## Ba2SrO3 (#71), -3% strain applied along the [010] axis
r2SCAN results
remark: without LO-TO splitting
top zone-centre optical mode: 314 cm-1

## CsNa2LaI6 (#146)
PBEsol results
remark: without LO-TO splitting
top zone-centre optical mode: 153 cm-1

## NaLiO (#216)
MACE-MPA-0+D3(BJ) (machine-learned potential) results
remark: without LO-TO splitting
top zone-centre optical mode: 375 cm-1

## Ti2Ta5Mo (#139)
PBEsol results
remark: without LO-TO splitting
top zone-centre optical mode: 235 cm-1

## BaAu2Sn2 (P21/m)
PBEsol results
remark: without LO-TO splitting
top zone-centre optical mode: 155 cm-1

## Ag3TeO4F (#215)
SevenNet-0 (machine-learned potential) results
remark: without LO-TO splitting
top zone-centre optical mode: 700 cm-1

## Ga2SbN2As (P3m1)
PET-MAD-S 1.6 (machine-learned potential) results
remark: without LO-TO splitting
top zone-centre optical mode: 547 cm-1

## VRh (#65), +0.8% strain applied along the [001] axis
HSE06 results
remark: without LO-TO splitting
top zone-centre optical mode: 366 cm-1